DFT results

Calculations on C$_{10}$H$_{32}$CuN$_2$O$_{14}$P$_4$ (P$\bar{1}$) with r²SCAN+rVV10 yield a magnitude of C$_Q$(Cu) of 78.9 MHz and a position of the highest-frequency peak in the copper NQR spectrum of 39.5 MHz. Calculations on Sr2Ag3In4Sn (P-4m2) with DFT (r2SCAN) yield a principal EFG component V$_{zz}$ at the Sr site of 2.82 ×10²¹ V/m², a (V$_{xx}$ − V$_{yy}$)/V$_{zz}$ at the Sr site of 0.61, a magnitude of C$_Q$(Sr) of 20.8 MHz, a position of the highest-frequency peak in the strontium NQR spectrum of 3.36 MHz, a principal EFG component V$_{zz}$ at the Sn site of -6.75 ×10²¹ V/m² and a (V$_{xx}$ − V$_{yy}$)/V$_{zz}$ at the Sn site of 0.00. Calculations on K$_3$Ce$_2$ScSe$_6$ (C2/m) with r²SCAN+rVV10 yield a mean K Bader volume of 21.5 Å³, a mean Ce Bader volume of 21.3 Å³, a mean Sc Bader volume of 11.3 Å³ and a mean Se Bader volume of 38.9 Å³. Calculations on Bi$_4$V$_2$O$_{11}$ (C2) with DFT (r2SCAN) yield an average electron effective mass of 4.10 m_e.